PBEsol ΔSCF on r2SCAN+rVV10 geometries predicts that a surface Ir atom (bonded to H and 9 Ir, and to B of the adsorbate; 0.1 Å above the adsorbate-free surface's top heavy atom; one of 2 alike) beside reacted B2H6 (split into B2H3 (on Ir) and 3 × H (on Ir)) on bare Ir(111) slab (surface concentration Γ = 0.98 nm⁻²) (remark: its lab check passed, but had no case like this; other products may be lower) has an Ir 4f7/2 core-level binding energy (CLBE, Fermi-level reference, aligned to one measured peak) of 60.54 eV and a ΔE_B(Ir 4f7/2) relative to the substrate line of -0.27 eV.